When half-Heusler lithium zinc phosphide is calculated with r2SCANh, the formation energy is -0.7 eV/atom.